Calculated properties

HSE06 gives B-Nb2O5 (space group C2/c) a theoretical E$_{gap}$ of 4.1 eV. Experimentally, Nb2O5 (amorphous) has a band gap of 3.4 eV.